First-principles data

[HSE] zinc-blende InP (F-43m), Cd on the In site paired with Cd on the In site (remark: the host may rearrange around Cd_In–Cd_In(+1)): transition level above valence band (+1/-1) = 0.04 eV, transition level below conduction band (+1/-1) = 1.32 eV
[r²SCAN+rVV10 with HSE06 band edges] As2SO6 (P21212), native As interstitial (remark: further charges may be stable): transition level above valence band (0/-1) = 3.17 eV, transition level below conduction band (0/-1) = 2.63 eV, transition level above valence band (-1/-2) = 3.43 eV, transition level below conduction band (-1/-2) = 2.36 eV, transition level above valence band (-2/-3) = 4.85 eV, transition level below conduction band (-2/-3) = 0.95 eV
[r²SCAN+rVV10 with HSE06 band edges] MgZnSe2 (R3m), Li on Zn's site (remark: further charges may be stable): transition level above valence band (0/-1) = 0.58 eV, transition level below conduction band (0/-1) = 2.19 eV
[HSE] Bi2DyO4I (P4/mmm), Fe on the Dy site (remark: 4f levels left out): transition level above valence band (0/-1) = 1.07 eV, transition level below conduction band (0/-1) = 1.10 eV
[HSE] MgZnO2 (R-3m), interstitial H: transition level above valence band (+1/-1) = 4.27 eV, transition level below conduction band (+1/-1) = 0.20 eV
[HSE] SnF4 (I4/mmm), Ni on the Sn site: transition level above valence band (0/-1) = 1.44 eV, transition level below conduction band (0/-1) = 4.23 eV, transition level above valence band (-1/-2) = 4.49 eV, transition level below conduction band (-1/-2) = 1.18 eV
[HSE] beta-Si3N4, P on the Si site paired with P on the Si site (remark: some electrons of P_Si–P_Si(-4) may be the host's own; P_Si–P_Si(-4) may not be converged; P_Si–P_Si(-6) may not be converged; some electrons of P_Si–P_Si(-6) may be the host's own): transition level above valence band (-4/-6) = 5.64 eV, transition level below conduction band (-4/-6) = 0.14 eV
[HSE] 2H-WS2 (P63/mmc), N on S's site: transition level above valence band (0/-1) = 0.22 eV, transition level below conduction band (0/-1) = 1.29 eV
[r²SCAN with HSE06 band edges] ZnTi(BO3)2 (P21/c), N on O's site, site 4e at 0.48 0.54 0.76: transition level above valence band (+1/0) = 1.29 eV, transition level below conduction band (+1/0) = 3.10 eV, transition level above valence band (0/-1) = 2.06 eV, transition level below conduction band (0/-1) = 2.32 eV
[HSE] Ti3Bi6TeO18 (P1), vacancy on the Bi sublattice, site 1a at 0.28 0.48 0.61: transition level above valence band (+1/0) = 0.94 eV, transition level below conduction band (+1/0) = 2.80 eV
[HSE] Zn2SiO4-II, native O interstitial (remark: further charges may be stable): transition level above valence band (+1/0) = 1.22 eV, transition level below conduction band (+1/0) = 3.52 eV, transition level above valence band (0/-2) = 3.34 eV, transition level below conduction band (0/-2) = 1.40 eV
[r²SCAN] β-Ga2O3, Cl on the O site paired with Si on the Ga site (remark: at or just beyond a band edge in HSE06): transition level above valence band (+2/0) = 3.50 eV
[r²SCAN with HSE06 band edges] ZnCN2 (I-42d), In on Zn's site: transition level above valence band (+1/-1) = 2.95 eV, transition level below conduction band (+1/-1) = 1.95 eV
[r²SCAN with HSE06 band edges] SiB3 (Imma), P on the Si site, site 8i at 0.23 0.25 0.56 (remark: further charges may be stable): transition level above valence band (+1/0) = 1.59 eV, transition level below conduction band (+1/0) = 0.59 eV
[r²SCAN with HSE06 band edges] Y2ScN3 (P-3m1), Zr on Y's site (remark: further charges may be stable; Its formation energy is below zero at every Fermi level, so either the crystal takes up this defect in bulk, or a competing phase that would limit it isn't listed): transition level above valence band (+1/0) = 0.99 eV, transition level below conduction band (+1/0) = 0.00 eV
[HSE] ThNF (R-3m), S on the F site: transition level above valence band (0/-1) = 0.04 eV, transition level below conduction band (0/-1) = 3.24 eV
[r²SCAN+rVV10 with HSE06 band edges] BeCu2SiTe4 (I-42m), interstitial H: transition level above valence band (+1/-1) = 0.16 eV, transition level below conduction band (+1/-1) = 0.66 eV
[HSE] HgCu2O4 (I41/a), native Cu interstitial (remark: further charges may be stable): transition level above valence band (+2/+1) = 0.95 eV, transition level below conduction band (+2/+1) = 0.66 eV
[DD-RSH-CAM] Ba3P2Se8 (P21/c), F on the Se site, site 4e at 0.12 0.55 0.15: transition level above valence band (+1/-1) = 1.68 eV, transition level below conduction band (+1/-1) = 0.77 eV
[r²SCAN with HSE06 band edges] Ti2CaO5 (Pbam), vacancy on the Ti sublattice, site 4e at 0 0 0.24 (remark: further charges may be stable): transition level above valence band (+4/+3) = 0.29 eV, transition level below conduction band (+4/+3) = 4.00 eV, transition level above valence band (+3/+2) = 0.98 eV, transition level below conduction band (+3/+2) = 3.31 eV, transition level above valence band (+2/0) = 1.46 eV, transition level below conduction band (+2/0) = 2.83 eV
[HSE] MgGa2GeN4 (I-42m), Ga on Mg's site: transition level above valence band (+1/0) = 3.39 eV, transition level below conduction band (+1/0) = 0.03 eV
[HSE] CaMgAsO4F (C2/c), vacancy on the O sublattice, site 8f at 0.18 0.44 0.92 (remark: further charges may be stable): transition level above valence band (+2/0) = 2.81 eV, transition level below conduction band (+2/0) = 3.51 eV
[DD-RSH-CAM] M-fergusonite NbLuO4, vacancy on the O sublattice, site 8f at 0.25 0.03 0.79 (remark: further charges may be stable): transition level above valence band (+2/+1) = 3.98 eV, transition level below conduction band (+2/+1) = 2.32 eV, transition level above valence band (+1/0) = 4.62 eV, transition level below conduction band (+1/0) = 1.68 eV, transition level above valence band (0/-1) = 5.42 eV, transition level below conduction band (0/-1) = 0.88 eV
[DD-RSH-CAM] olivine-type Mg2SiS4, Si-on-Mg antisite, site 4a at 0 0 0: transition level above valence band (+2/+1) = 2.13 eV, transition level below conduction band (+2/+1) = 2.66 eV, transition level above valence band (+1/0) = 2.29 eV, transition level below conduction band (+1/0) = 2.50 eV, transition level above valence band (0/-2) = 4.62 eV, transition level below conduction band (0/-2) = 0.17 eV
[HSE] InTm2Na3Se6 (C2/m), Tm-on-Na antisite, site 4g at 0 0.33 0 (remark: further charges may be stable; 4f levels left out): transition level above valence band (+2/+1) = 2.04 eV, transition level below conduction band (+2/+1) = 0.17 eV, transition level above valence band (+1/0) = 2.16 eV, transition level below conduction band (+1/0) = 0.04 eV
[r²SCAN with HSE06 band edges] X2-Lu2SiO5, native Lu interstitial: transition level above valence band (0/-1) = 5.88 eV, transition level below conduction band (0/-1) = 0.37 eV
[HSE] WOF4 (I4), vacancy on the F sublattice: transition level above valence band (+1/0) = 4.49 eV, transition level below conduction band (+1/0) = 1.79 eV
[DD-RSH-CAM] CsTeSe3 (P21/c), I on the Se site, site 4e at 0.35 0.01 0.71: transition level above valence band (+1/-1) = 0.62 eV, transition level below conduction band (+1/-1) = 0.87 eV
[HSE] Sc2Ni2O7 (Fd-3m), vacancy on the Sc sublattice (remark: further charges may be stable): transition level above valence band (+3/+2) = 0.47 eV, transition level below conduction band (+3/+2) = 1.53 eV, transition level above valence band (+2/0) = 0.48 eV, transition level below conduction band (+2/0) = 1.52 eV, transition level above valence band (0/-2) = 0.84 eV, transition level below conduction band (0/-2) = 1.16 eV
[r²SCAN] HfSiO4 (I41/amd), Si on Hf's site next to interstitial H: transition level above valence band (+2/+1) = -0.23 eV, transition level above valence band (+1/-1) = 3.10 eV
[DD-RSH-CAM] InScTe3 (Cmc21), Mg on the Sc site: transition level above valence band (0/-1) = 0.03 eV, transition level below conduction band (0/-1) = 1.30 eV
[HSE] Tl3SbS3 (R3m), interstitial H: transition level above valence band (+1/-1) = 1.47 eV, transition level below conduction band (+1/-1) = 0.46 eV